Computed values

According to HSE06, MgCr3VS8 (space group R3m) has a computed bandgap of 0.81 eV. At the r2SCAN level, Rh6Ga5 (space group Immm) shows a bulk modulus of 194 GPa. According to r2SCAN, the (10-10) surface of Cu2ZrSn (space group P63/mmc) has a surface energy γ of 1.53 J/m^2. According to r²SCAN+U, Cr2F5 (space group C2/c) has a formation energy per atom of -2.89 eV/atom. According to r2SCAN, a (121) slab of tungsten cobalt boride (W$_2$CoB$_2$) (space group Immm, #71) (NSP calculation) has a work function of 4.68 eV. According to r2SCAN, a (01-12) slab of Na$_2$MgS$_2$O$_8$ (space group P-3, #147) has a surface energy γ of 0.37 J/m^2. According to HSE06, ordered K$_{0.2}$Na$_{0.8}$Cl (space group R-3m, #166) has a computed bandgap of 6.57 eV. According to r2SCAN, zirconium nickel nitride (Zr$_6$Ni$_2$N) (space group C2/m, #12) has a formation energy per atom of -0.67 eV/atom. At the r2SCAN level, a (110) slab of sodium tantalum nitride (NaTa$_3$N$_5$) (space group Cmcm, #63) shows a surface energy γ of 1.18 J/m^2. According to r2SCAN, a (0001) slab of Hf$_6$NiAl$_2$ intermetallic (space group P-62m, #189) (NSP calculation) has a surface energy γ of 2.15 J/m^2. According to r2SCAN, inverse Heusler CoFe$_2$Si (space group F-43m, #216) has a formation energy per atom of -0.32 eV/atom. At the r2SCAN level, yttrium ruthenium phosphide (Y$_5$Ru$_{19}$P$_{12}$) (space group P-62m, #189) shows a shear modulus G of 95 GPa and a Young's modulus (Y) of 249 GPa.